Formula & Symmetry & Case & Functional & Remark & Result \\
\hline
Y5ScCu4 & P4/mmm & - & hybrid DFT (HSE06) & doubtful: it includes the strain energy of another functional's geometry & heat of formation -0.2 eV/atom \\
Mg2SeTe5Zn4 & P3m1 & neutral Te vacancy (site 4 of 5), supercell size: 36 atoms & HSEsol & - & computed largest Eg near the Fermi energy 1.760 eV; computed HOMO-LUMO gap 1.760 eV \\